First-principles data

KLiO [Pnma, #62], (001) slab
functional: r2SCAN
electron affinity (semilocal DFT): -1.07 eV
semilocal ionization energy: 2.16 eV

chalcopyrite copper aluminum diselenide
functional: a learned potential, on slabs that it relaxed and DFT didn't
Wulff-averaged surface energy from slabs optimized by a machine learning interatomic potential without DFT relaxation: 0.64 J/m^2
relative area of the predominant {hkl} family on the equilibrium crystal shape (ECS), from MLIP-optimized slabs without DFT reoptimization: 54 %
equilibrium morphology flatness from MLFF-optimised slabs without DFT re-optimisation: 1
Wulff shape elongation (MLIP-relaxed slabs, no DFT relaxation): 1.28
equilibrium morphology sphericity (slabs optimised by ML potential, not by DFT): 0.92